Calculated properties

[a search for hops corrected in HSE06 (with a learned potential, which alone relaxed some or all structures)] samarium pyrosilicate (space group Fd-3m, #227): migration barrier for interstitial H along the easiest path, by HSE06 = 0.898 eV
[a search for hops corrected in HSE06 (with a learned potential, which alone relaxed some or all structures)] SmTiO3Cl (space group C2/m), ion: H, by: interstitial, directions: 1: migration barrier for interstitial H along the easiest path, by HSE06 = 0.611 eV
[HSE06 (on a learned potential's structures, which DFT didn't relax again where its forces were small, with any size correction from that potential's own relaxations, and in HSE06's lattice)] ferroelectric lithium metatantalate: migration barrier for interstitial H along the easiest path, by HSE06 = 0.552 eV
[a search for hops corrected in HSE06 (with a learned potential, which alone relaxed some or all structures)] dicalcium germanate (space group Pnma, #62), ion: H, by: interstitial, directions: 1: migration barrier for interstitial H along the easiest path, by HSE06 = 0.389 eV
[HSE06 (on a learned potential's structures, which DFT didn't relax again where its forces were small, with any size correction from that potential's own relaxations, and in HSE06's lattice)] SrZnFeP2O8 (space group P-1, #2): migration barrier for interstitial H along the easiest path, by HSE06 = 0.711 eV
[a search for hops corrected in HSE06 (with a learned potential, which alone relaxed some or all structures)] orthorhombic gadolinium scandium oxide, ion: H, by: interstitial, directions: 1: migration barrier for interstitial H along the easiest path, by HSE06 = 0.501 eV
[HSE06 (on a learned potential's structures, which DFT didn't relax again where its forces were small, with any size correction from that potential's own relaxations, and in HSE06's lattice)] rutile (titanium(IV) oxide), ion: H, by: interstitial, directions: 1: migration barrier for interstitial H along the easiest path, by HSE06 = 0.719 eV
[a search for hops corrected in HSE06 (with a learned potential, which alone relaxed some or all structures)] chromium titanium oxide (CrTi2O6) (space group C2/m, #12): migration barrier for interstitial H along the easiest path, by HSE06 = 0.885 eV
[a search for hops corrected in HSE06 (with a learned potential, which alone relaxed some or all structures)] scheelite-type strontium molybdate(VI), ion: H, by: interstitial, directions: 1: migration barrier for interstitial H along the easiest path, by HSE06 = 0.346 eV
[a search for hops corrected in HSE06 (with a learned potential, which alone relaxed some or all structures)] indium titanium oxide (In2Ti2O7) (space group C2/m, #12), ion: H, by: interstitial, directions: 1: migration barrier for interstitial H along the easiest path, by HSE06 = 0.538 eV
[HSE06 (on a learned potential's structures, which DFT didn't relax again where its forces were small, with any size correction from that potential's own relaxations, and in HSE06's lattice)] CaGe2O5 (space group Pbam, #55), ion: H, by: interstitial, directions: 1: migration barrier for interstitial H along the easiest path, by HSE06 = 0.567 eV